Calculated properties

r2SCAN-L gives GeNi2Ru2Si3Sr2 [C2, No. 5] a V/N of 17.8 Å^3/atom.
PET-OMAD-S (machine-learned potential) predicts that YScCu2Ga2 [P-3m1] has a V/N of 17.4 Å^3/atom.
r2SCAN+rVV10 gives I2O2Sn3 [C2/m, No. 12] a V/N of 27.0 Å^3/atom.
PBEsol predicts that BiSbSc2 [P63/mmc, No. 194] (at a pressure of 1 GPa) has a V/N of 25.2 Å^3/atom.
SOGGA11 gives Gd3Sc3TeO12 [R3] (remark: doubtful: it relaxed to a cell whose proportions differ from the given one's by over 8%) a V/N of 13.8 Å^3/atom.
r2SCAN gives Hg3Mg3S4Se2 [Cm, No. 8] a V/N of 25.5 Å^3/atom.
r2SCAN gives GeHfPd [P-6m2, No. 187] a V/N of 16.8 Å^3/atom.
PET-OMAD-S (machine-learned potential) predicts that Mo5NbTa2 [I4/mmm, No. 139] has a V/N of 16.1 Å^3/atom.
PBEsol gives CSi9 [Imm2, No. 44] a V/N of 17.7 Å^3/atom.
r2SCAN predicts that P2SnZn [P-4m2, No. 115] (+0.8% (001) biaxial strain) has a V/N of 22.7 Å^3/atom.
r2SCAN+D3(BJ) gives S4Se6Sn4Ti [P3m1, No. 156] a V/N of 24.2 Å^3/atom.
PET-MAD-S 1.6 (machine-learned potential) predicts that Ca4IrN4Rh2Ru [Fmmm, No. 69] has a V/N of 15.8 Å^3/atom.